Calculated properties

Within BEEF-vdW, Co2GaAl (P4/mmm) is found to have a formation enthalpy of -0.43 eV/atom. Within WC, ordered Nb2In0.5Al0.5C (No. 187) (remark: doubtful: it includes the strain energy of another functional's geometry) is found to have a formation enthalpy of -0.55 eV/atom. GaAgNiSr (No. 160) was studied in r2SCAN+rVV10, where its formation enthalpy equals -0.24 eV/atom. Within LDA, MgScRh (I4mm) is found to have a formation enthalpy of -0.59 eV/atom. CdRbP (No. 194) was studied in vdW-DF3-opt1, where its formation enthalpy equals -0.37 eV/atom. AgCo2Y (No. 123) was studied in SCAN+rVV10 (remark: doubtful: it relaxed to a cell whose proportions differ from the given one's by over 8%), where its formation enthalpy equals 0.09 eV/atom. PbSnGe4 (No. 44) was studied in r²SCAN, where its formation enthalpy equals 0.13 eV/atom. Sr2PdAl3 (P-6m2) was studied in PET-OMat-S (machine-learned potential), where its formation enthalpy equals -0.39 eV/atom. ordered Ba0.25Sr0.25Ca0.5N2 (No. 3) was studied in r²SCAN, where its formation enthalpy equals -0.60 eV/atom. Within MACE-MPA-0 (machine-learned potential), ordered Cd0.5Zn0.5SnAs2 (No. 82) is found to have a formation enthalpy of -0.16 eV/atom. Within HSE06, Na3SbS4 (No. 217) is found to have a formation enthalpy of -0.84 eV/atom. SnPb5S4Se2 (No. 164) was studied in r2SCAN+rVV10, where its formation enthalpy equals -0.67 eV/atom. Cu5Rh (No. 65) was studied in r²SCAN, where its formation enthalpy equals 0.01 eV/atom. AgY2Mg (No. 225) was studied in r²SCAN, where its formation enthalpy equals -0.18 eV/atom. YCuGe (No. 186) was studied in PBEsol, where its formation enthalpy equals -0.74 eV/atom. Within r2SCAN+D3(BJ)+SOC, Ga2AgAu2La (No. 164) is found to have a formation enthalpy of -0.58 eV/atom. Within RPA@r2SCAN, YMg2N (No. 166) is found to have a formation enthalpy of -0.36 eV/atom. Within PBEsol, TiTa2N3 (No. 190) is found to have a formation enthalpy of -1.47 eV/atom. Within LDA, TiNiCuSi2 (I-4m2) is found to have a formation enthalpy of -0.52 eV/atom. ReZrS2Te2 (No. 156) was studied in rev-vdW-DF2, where its formation enthalpy equals -0.61 eV/atom. Al4AsO3 (I4/mmm) was studied in LDA, where its formation enthalpy equals -1.21 eV/atom. CoSb2 (No. 140) was studied in MACE-MPA-0 (machine-learned potential), where its formation enthalpy equals 0.07 eV/atom. As measured, CoSb2 (P21/c) has a formation enthalpy of -54 kJ/mol (298 K). Within r²SCAN, CoCu3 (R-3m) is found to have a formation enthalpy of 0.06 eV/atom. Zn3BeTe4 (No. 160) was studied in WC (remark: doubtful: it includes the strain energy of another functional's geometry), where its formation enthalpy equals -0.36 eV/atom.